Calculated properties

HSE06 on r2SCAN geometries gives an O atom (bonded to 3 In and 1 Zn; 2.82 Å from the defect) at interstitial H (charge -1; as a hydroxyl; nearest metals Zn at 2.3 Å, Ga at 2.4 Å, In at 2.6 Å, In at 2.6 Å and In at 2.9 Å) in amorphous In-Ga-Zn oxide (In:Ga:Zn = 10:1:1) (remark: such values missed their lab check; a learned potential made the glass; it may ionize in a larger cell; metals trap two of the electrons, and in HSE06 such forms are almost never as stable as charge +1; includes a lasting rearrangement of the glass) a ¹⁷O quadrupolar coupling constant C_Q of 2.78 MHz.

CCSD(T)//ωB97X-D3(BJ) predicts that dissociative electron attachment to gas-phase CoH producing Co⁻ and H (remark: not checked against measurements; spin-contaminated) has a thermochemical threshold at 0 K of 1.64 eV.

rev-vdW-DF2//r2SCAN+rVV10 predicts that the reaction Ru(C6H6)(chd) → Ru(chd)* + C6H6* (Ru(C6H6)(chd) = (benzene)(1,3-cyclohexadiene)ruthenium) at a full inhibitor layer of bis(dimethylamino)dimethylsilane (bound by SiMe2(NMe2)2 → SiC6H17N2* + ½ H2; 1.9 per nm²) on bare Ru(0001) (1.57 nm² cell) (remark: not checked against measurements; the inhibitors move aside, over an unknown barrier) has a reaction energy to the adsorbed products, relative to the separated reactants of -0.53 eV.

HSE06 on r2SCAN geometries predicts that an O atom (bonded to 3 In; 3.97 Å from the defect) at interstitial H (charge +1; as a hydroxyl; nearest metals Zn at 2.4 Å, In at 2.6 Å, Ga at 2.6 Å, In at 2.8 Å and In at 3.1 Å) in amorphous In-Ga-Zn-O (In:Ga:Zn = 5:1:3) (remark: such values missed their lab check; a learned potential made the glass) has a ¹⁷O quadrupolar coupling constant C_Q of 5.20 MHz.